First-principles data

| crystal | system | method | shortest bond length from Te to F [Å] | longest bond length from Te to F [Å] | bond length from Te to oxo [Å] | bond length from Te to hydroxide [Å] |
|---|---|---|---|---|---|---|
| TeOF4(OH)⁻ (aq) | octahedral, S = 0 | B3LYP-D4/C-PCM with no outer waters | 1.943 | 1.953 | 1.828 | 1.952 |